formula & space group & system & theory & remark & result \\
\hline
Ga5NPAs3(010) slab & Imm2 & 7.6-Å-thick slab & PBEsol & - & ionization potential 4.78 eV \\
Ta3Nb4CN6 & P3m1 & - & LDA & doubtful: it includes the strain energy of another functional's geometry & formation energy from the elements -1.39 eV per atom \\